## BiSbSe3, sheet, bilayer, 180° twist, Se on top of Sb
PBE+D4 results
remark: doubtful
CBM depth below vacuum: 4.94 eV

## CoBr2, sheet, two stacked monolayers, same orientation, bromine above deeper-lying bromine
vdW-DF2 results
CBM depth below vacuum: 5.86 eV

## InGaSSe, sheet, bilayer, 180° twist, Se on top of S
PBEsol+D3 results
remark: doubtful
CBM depth below vacuum: 4.52 eV

## WSSe, sheet
rSCAN results
remark: doubtful
CBM depth below vacuum: 3.34 eV

## WS2, sheet, bilayer, parallel stacking, S over W
optB88-vdW results
remark: doubtful
CBM depth below vacuum: 4.20 eV

## WTe2, sheet, bilayer, 180° twist, Te on top of W
GGA-PBEsol results
CBM depth below vacuum: 3.68 eV

## SnS2, sheet, two stacked monolayers, same orientation, sulfur above deeper-lying sulfur
r2SCAN+D3(BJ) results
CBM depth below vacuum: 5.15 eV

## InSe, sheet, untwisted bilayer, Se facing a hollow of the other layer
r²SCAN results
CBM depth below vacuum: 4.49 eV

## GaS, sheet, two layers, turned 180°, S over Ga
HSE06@PBE results
CBM depth below vacuum: 3.60 eV

## Ge2SbBiSe5, sheet
HSE results
remark: doubtful
CBM depth below vacuum: 4.62 eV

## WSe2, sheet
HSE06@PBE results
remark: doubtful: the step to a band edge, which was taken from another method's bands, may not hold here
CBM depth below vacuum: 3.10 eV

## BiSbSe2Te, sheet
PBE0@PBE results
CBM depth below vacuum: 4.17 eV

## ordered InSe0.5S0.5, sheet, bilayer, 180° twist, Se on top of In
PBE+D3(BJ) results
remark: doubtful
CBM depth below vacuum: 4.84 eV

## Bi2SeTe2, sheet
PBE+D3(BJ) results
CBM depth below vacuum: 4.42 eV

## GeBrI, sheet, two layers, parallel, I over Ge
rev-vdW-DF2 results
remark: doubtful
CBM depth below vacuum: 4.69 eV

## MoSe2, sheet, two layers, parallel, Se over Mo
LDA results
remark: doubtful
CBM depth below vacuum: 4.02 eV

## Bi2Te2S, sheet, bilayer, parallel stacking, Te over S
r2SCAN+rVV10 results
CBM depth below vacuum: 4.56 eV

## GeScSbSe4, sheet, 2L, θ = 180°, Se atop Se
r²SCAN results
remark: doubtful
CBM depth below vacuum: 5.04 eV

## MoS2, sheet, two layers, parallel, S over a hollow
LDA results
remark: doubtful
CBM depth below vacuum: 4.21 eV

## MoTe2, sheet, bilayer, 180° twist, Te on top of Mo
HSEsol results
CBM depth below vacuum: 3.84 eV

## SnSb2Te4, sheet, 2L, θ = 180°, Te aligned over a deeper Te atom
rVV10 results
remark: doubtful
CBM depth below vacuum: 4.48 eV

## ZrSSe, sheet, bilayer, parallel stacking, Se over Zr
r²SCAN results
remark: doubtful
CBM depth below vacuum: 5.22 eV

## GeC, sheet, bilayer, 180° twist, C on top of Ge
GGA-PBEsol results
CBM depth below vacuum: 2.68 eV

## PtO2, sheet, bilayer, 0° twist, O atop O
rSCAN results
CBM depth below vacuum: 5.56 eV

## PtSe2, sheet, bilayer, parallel stacking, Se over Pt
PBE+D3(BJ) results
CBM depth below vacuum: 4.48 eV

## PtSSe, sheet
LDA results
remark: doubtful
CBM depth below vacuum: 5.10 eV

## AsSbSe2Te, sheet
vdW-DF-cx results
remark: doubtful
CBM depth below vacuum: 4.74 eV

## PtS2, sheet, 2L, θ = 180°, S aligned over a deeper S atom
MS2 results
remark: doubtful
CBM depth below vacuum: 4.59 eV

## CrPCl, sheet, bilayer, parallel stacking, P over Cl
r2SCAN+rVV10 results
remark: doubtful: the smearing may have much effect on the result
CBM depth below vacuum: 6.71 eV

## ordered In0.5Ga0.5S, sheet, bilayer, 180° twist, S above a hollow site
PBE+D3(BJ) results
remark: doubtful
CBM depth below vacuum: 4.25 eV

## CdCl2, sheet
LDA results
CBM depth below vacuum: 4.46 eV

## SbNbC2, sheet, bilayer, 180° twist, Sb on top of C
LDA results
remark: doubtful
CBM depth below vacuum: 5.55 eV